- AgCu4 (C2/m): MACE-MPA-0 (machine-learned potential) ΔEf 0.1 eV/atom
- YNiIn2 (Cmcm), (001) surface, 3.6 Å film: mBEEF (remark: doubtful: it includes the strain energy of another functional's geometry) surface energy γ 1.3 J m-2
- rhombohedral LaGaO3 (R-3c): HSE06 ΔEf -2.8 eV/atom
- MoIr7 (Fm-3m), Ir-site Pd (PdIr) (next to 12 Ir), substituted fraction x = 1/28: PBEsol unit-cell parameter a 7.679 Å, mean dopant–neighbour distance over the 12 closest atoms 2.737 Å, relative change in mean atomic volume 0.096 %